formula  symmetry  functional  bulk modulus K [GPa]
Na2Ag2Br3I  P4/mmm, #123  DFT (PBEsol)  33
Ta3Nb2Mo  Cmmm, #65  DFT (PBEsol)  209
CaGa3Al4  P4/mmm, #123  DFT (PBEsol)  64
Cu2RuBr6  R-3  rVV10  30
SrCaTi2F10  C2, #5  DFT (PBEsol)  71
YScAl2N4  C2/m, #12  MACE-MPA-0 (machine-learned potential)  196
Ti4TaWAl6  C2/m, #12  MACE-MPA-0 (machine-learned potential)  152
CsNaZn2Sb2  P-3m1, #164  HSE06 hybrid DFT  26
HgZn2SSe2  P3m1  PET-MAD-S 1.6 (machine-learned potential)  58
MgCdZn2O4  Pmm2  DFT (PBEsol)  126
Sr2YScAg2Se6  Cm, #8  DFT (PBEsol)  57
Au2ZnGeTe4  I-4  DFT (PBEsol)  55
Mg2CdTeSe2  Cc  DFT (PBEsol)  45
CdHgZn2TeSe3  Cm, #8  PET-OMat-S (machine-learned potential)  45
Mg2Cd2S3Te  Cmmm, #65  DFT (PBEsol)  72
KLaO2  P63/mmc, #194  PBE0  70
RhCo3Al4  P4/mmm  PET-OMat-S (machine-learned potential)  178
Pt3In2Te2  R-3m, #166  DFT (PBEsol)  91
TiIrRhPt  Pmmm, #47  DFT (PBEsol)  288
Zn2AlBiO6  R3, #146  SevenNet-l3i5 (machine-learned potential)  166
B2PSb  I-42d, #122  r2SCAN meta-GGA  135
BaPtZn2Si  I4mm, #107  PET-OMat-S (machine-learned potential)  68
Sn2Ge3Si3  Cm, #8  GFN1-xTB (tight binding)  74
MgSc2HfO6  R-3, #148  DFT (PBEsol)  123
Ca2SnTe3  P-3m1  DFT (PBEsol)  42
MoCo8  I4/mmm  DFT (PBEsol)  250
Hf3Rh2Pt  P4/mmm  PET-MAD-S 1.6 (machine-learned potential)  159
Zn2ZrO4  Pbam  PET-MAD-S 1.6 (machine-learned potential)  168
HfRuCoAl  F-43m, #216  HSEsol  218
TaVC2  Pmmn, #59  r2SCAN meta-GGA  315
Fr3OI  P63/mmc, #194  DFT (PBEsol)  11
LaRuNiP2  I-4m2  DFT (PBEsol)  123